Compound; Space group; System; observed; Functional; Result
NaCl-type tin antimonide; -; -; density = 6.94 g/cm³ (B1); GGA-PBEsol; "calculated density 7.09 g/cm3; DOS at the Fermi level 0.42 per eV per atom"
TlRbO2; R-3m, no. 166; -; -; r²SCAN; "calculated density 7.89 g/cm3; energy relative to the most stable decomposition products -66 meV/atom"
LiCuZrS3; Cmcm; -; -; r²SCAN; "calculated density 3.90 g/cm3; energy relative to the most stable decomposition products 22 meV/atom; crystal binding energy relative to isolated atoms 4.70 eV atom⁻¹"
LaZn2As2; P-3m1; -; -; r²SCAN; "calculated density 6.33 g/cm3; energy relative to the most stable decomposition products 71 meV/atom; crystal binding energy relative to isolated atoms 3.33 eV atom⁻¹; DOS at the Fermi level 0.34 per eV per atom"
BaKP; P6_3/mmc, no. 194; -; -; r2SCAN+rVV10; "calculated density 3.72 g/cm3; energy relative to the most stable decomposition products -42 meV/atom; crystal binding energy relative to isolated atoms 3.14 eV atom⁻¹"
Th2N2I; I4/mmm, no. 139; -; -; r²SCAN; "calculated density 9.11 g/cm3; energy relative to the most stable decomposition products 86 meV/atom; crystal binding energy relative to isolated atoms 6.37 eV atom⁻¹; DOS at the Fermi level 0.08 per eV per atom"
AlTi2O; R-3m, no. 166; -; -; r²SCAN; "calculated density 4.46 g/cm3; energy relative to the most stable decomposition products 162 meV/atom; crystal binding energy relative to isolated atoms 5.45 eV atom⁻¹; DOS at the Fermi level 0.67 per eV per atom"
LiBiO3; R3c; -; -; r²SCAN; "calculated density 7.58 g/cm3; energy relative to the most stable decomposition products 9 meV/atom; crystal binding energy relative to isolated atoms 3.81 eV atom⁻¹"
GaGe3Si6; I-4m2, no. 119; no spin; -; r²SCAN; "calculated density 3.58 g/cm3; crystal binding energy relative to isolated atoms 4.21 eV atom⁻¹; DOS at the Fermi level 0.11 per eV per atom"
CoYC; P4_2/mmc, no. 131; -; -; r²SCAN; calculated density 5.79 g/cm3
Ag2Te3; Fdd2, no. 43; -; -; r2SCAN+rVV10; "calculated density 6.66 g/cm3; energy relative to the most stable decomposition products 70 meV/atom; crystal binding energy relative to isolated atoms 2.75 eV atom⁻¹"
TaHg4Cl6; C2/m, no. 12; -; -; r2SCAN+rVV10; "calculated density 7.28 g/cm3; crystal binding energy relative to isolated atoms 2.77 eV atom⁻¹; DOS at the Fermi level 0.124 per eV per atom"
SrCaBi; I4/mmm; -; -; r2SCAN+rVV10; "calculated density 5.24 g/cm3; crystal binding energy relative to isolated atoms 3.24 eV atom⁻¹"
PaSmP2; R-3m, no. 166; -; -; r²SCAN; "calculated density 7.94 g/cm3; energy relative to the most stable decomposition products 23 meV/atom; DOS at the Fermi level 0.85 per eV per atom"
Mg2CaSbN; P4/mmm, no. 123; -; -; r²SCAN; calculated density 4.00 g/cm3
Cs2RbCl2; R-3m; -; -; rev-vdW-DF2; "calculated density 2.79 g/cm3; energy relative to the most stable decomposition products 58 meV/atom; DOS at the Fermi level 0.27 per eV per atom"
OsMgSi; P4/nmm, no. 129; -; -; GGA-PBE; "calculated density 7.88 g/cm3; energy relative to the most stable decomposition products -16 meV/atom; crystal binding energy relative to isolated atoms 5.10 eV atom⁻¹; DOS at the Fermi level 0.33 per eV per atom"
Hf3SiN; Cmcm, no. 63; -; -; r²SCAN; "calculated density 12.13 g/cm3; energy relative to the most stable decomposition products -6 meV/atom; crystal binding energy relative to isolated atoms 6.96 eV atom⁻¹; DOS at the Fermi level 0.40 per eV per atom"
NaCsSe; P6_3/mmc, no. 194; -; -; r2SCAN+rVV10; "calculated density 3.74 g/cm3; energy relative to the most stable decomposition products 76 meV/atom; crystal binding energy relative to isolated atoms 2.80 eV atom⁻¹"
CaSr2Si3P6; I-42d, no. 122; -; -; r2SCAN+rVV10; "calculated density 3.02 g/cm3; energy relative to the most stable decomposition products 27 meV/atom; crystal binding energy relative to isolated atoms 4.31 eV atom⁻¹"
rock-salt quicklime; Fm-3m, no. 225; -; density = 3.34 g/cm³ (cubic, 298 K), cohesive energy = 1062 kJ/mol (standard enthalpy of atomisation); r²SCAN; "calculated density 3.38 g/cm3; energy relative to the most stable decomposition products -965 meV/atom; crystal binding energy relative to isolated atoms 5.68 eV atom⁻¹"
NaAsF6 (sodium hexafluoroarsenate); C2, no. 5; -; -; r²SCAN; "calculated density 3.10 g/cm3; crystal binding energy relative to isolated atoms 3.71 eV atom⁻¹"
Ag2GeBr6; C2/m, no. 12; -; -; r2SCAN+rVV10; "calculated density 5.18 g/cm3; energy relative to the most stable decomposition products 97 meV/atom; crystal binding energy relative to isolated atoms 2.61 eV atom⁻¹"
CuKCsI3; Cmcm, no. 63; no spin; -; r2SCAN+rVV10; "calculated density 4.26 g/cm3; crystal binding energy relative to isolated atoms 2.89 eV atom⁻¹"